Calculated properties

Q: What does r2SCAN molecular dynamics give for one impact of a neutral 25 eV Ar atom on bare Si0.5Ge0.5(100), with buckled dimers (p(2×2)) (incident along the normal, aimed at a point 0.1 Å from the middle of the widest gap between the top atoms, on a line that passes 0.51 Å from Ge 2.9 Å below the top and 1.52 Å from Ge 4.3 Å below the top, slab at 0 K) (remark: not checked against measurements; one trajectory, not a mean)?
A: The kinetic energy of the reflected argon atom is 6.71 eV, the percentage of initial kinetic energy retained by the reflected argon is 26.8 %, the angle of reflection θ_r of Ar relative to the normal is 18 degrees and the angular deflection of the scattered argon from its initial direction is 162 degrees.